First-principles data

compound, symmetry, case, functional, remark, result
In₂CuRh₄Fe, "P4/mmm, #123", "neutral point defect Vac_Cu, in the copper-rich limit", r2SCAN meta-GGA, -, unrelaxed E_form 1.52 eV; change in total magnetization 0.3 Bohr magnetons
Sr3In11, Immm, "neutral Sr vacancy, site 4i at 0 0 0.31, Sr-rich", r2SCAN meta-GGA, -, unrelaxed E_form 2.47 eV
In₄Pd₂Y₅, "Pbam, #55", "neutral point defect Vac_Pd, in the palladium-rich limit", r2SCAN meta-GGA, -, unrelaxed E_form 2.18 eV; change in total magnetization 0.0 Bohr magnetons
IrAg2Zn3, Cmmm, "neutral Ag vacancy, site 2a at 0 0 0, Ag-rich", r2SCAN meta-GGA, -, unrelaxed E_form 1.12 eV; change in total magnetization 0.0 Bohr magnetons
V3PN, Cmcm, "neutral P vacancy, P-rich", r2SCAN meta-GGA, -, unrelaxed E_form 2.98 eV; change in total magnetization 0.0 Bohr magnetons
TaTiC₂, "R-3m, #166", "neutral point defect Vac_C, in the carbon-rich limit", r2SCAN meta-GGA, -, unrelaxed E_form 1.35 eV; change in total magnetization 0.0 Bohr magnetons
CsCl-type CoSc, -, "neutral point defect Vac_Sc, in the scandium-rich limit", r2SCAN meta-GGA, ends as Co on Sc's site beside a vacancy of Co, unrelaxed E_form 4.39 eV; change in total magnetization 1.2 Bohr magnetons
hexagonal Ga₂S₃, -, "neutral point defect Vac_S, 6a position, fractional coordinates 0.01, 0.67, 0.71, sulfur-rich environment", r2SCAN meta-GGA, -, unrelaxed E_form 2.71 eV; change in total magnetization 0.0 Bohr magnetons
Cu₂BaP₄, "Fddd, #70", "neutral point defect Vac_Cu, in the copper-rich limit", r2SCAN meta-GGA, -, unrelaxed E_form 0.80 eV; change in total magnetization 0.0 Bohr magnetons
ScGeTaO6, P42nm, "neutral O vacancy, site 4c at 0.2 0.2 0.18, O-rich", r2SCAN meta-GGA, -, unrelaxed E_form 6.17 eV; change in total magnetization 0.0 Bohr magnetons
RhAs₂, "P2₁/c, #14", "neutral point defect Vac_Rh, in the rhodium-rich limit", r2SCAN meta-GGA, -, unrelaxed E_form 4.66 eV
tetragonal TiMg₂O₄, -, "neutral point defect Vac_Mg, 4a position, fractional coordinates 0, 0.25, 0, magnesium-rich environment", r2SCAN meta-GGA, -, unrelaxed E_form 10.10 eV; change in total magnetization 2 Bohr magnetons
Rh2B, Pnma, "neutral B vacancy, B-rich", r2SCAN meta-GGA, -, unrelaxed E_form 1.92 eV; change in total magnetization 0.0 Bohr magnetons
BaAgAs, P63/mmc, "neutral Ag vacancy, Ag-rich", r²SCAN+rVV10, -, unrelaxed E_form 0.39 eV
Rh7B3, P63mc, "neutral B vacancy, B-rich", r2SCAN meta-GGA, -, unrelaxed E_form 1.71 eV; change in total magnetization 0.0 Bohr magnetons
VTaO₅, "Pnma, #62", "neutral point defect Va_Ta, in the tantalum-rich limit", r2SCAN meta-GGA, -, unrelaxed E_form 21.13 eV; change in total magnetization 1 Bohr magnetons
Ni₂₀Mg₃B₆, "Fm-3m, #225", "neutral point defect Vac_Mg, 4a position, fractional coordinates 0, 0, 0, magnesium-rich environment", r2SCAN meta-GGA, -, unrelaxed E_form 2.16 eV
Ti₄GeN₂, "Cmcm, #63", "neutral point defect Vac_Ge, in the germanium-rich limit", r2SCAN meta-GGA, -, unrelaxed E_form 2.57 eV; change in total magnetization 0.0 Bohr magnetons
Al₄BaO₇, "Pmn2₁, #31", "neutral point defect Vac_O, 4b position, fractional coordinates (0.13, 0.73, 0.83), oxygen-rich conditions", r2SCAN meta-GGA, -, unrelaxed E_form 6.61 eV; change in total magnetization 0.0 Bohr magnetons
OsZrP, "P-62m, #189", "neutral point defect Vac_Zr, in the zirconium-rich limit", r2SCAN meta-GGA, -, unrelaxed E_form 3.65 eV; change in total magnetization 0.0 Bohr magnetons
Cr5B2P, I4/mcm, "neutral P vacancy, P-rich", r2SCAN meta-GGA, -, unrelaxed E_form 4.53 eV
HfAl4C4, P-3m1, "neutral Al vacancy, site 2d at 1/3 2/3 0.55, Al-rich", r2SCAN meta-GGA, -, unrelaxed E_form 6.42 eV
Mg3Ta2O8, Cmce, "neutral O vacancy, site 16g at 0.24 0.12 0.49, O-rich", r2SCAN meta-GGA, -, unrelaxed E_form 6.68 eV; change in total magnetization 0.0 Bohr magnetons
monoclinic Cr₃Se₄, -, "neutral point defect Vac_Se, 4i, frac. coords. 0.12 0 0.45, μ_Se at the Se-rich limit", r2SCAN meta-GGA, -, unrelaxed E_form 2.74 eV; change in total magnetization 2 Bohr magnetons